Calculated properties

With PBEsol, we obtain for Si: silicon with 1 Cu and 2 H added, and 1 Si removed, in charge state −1, structure abd01a a total energy change from the initial state of 0.01 eV. With PBEsol, we obtain for HfO2: polar orthorhombic HfO2 with 1 F, 1 Si and 1 H added, and 1 Hf removed, in charge state +2, structure 0478b2 a total energy change from the initial state of -0.92 eV.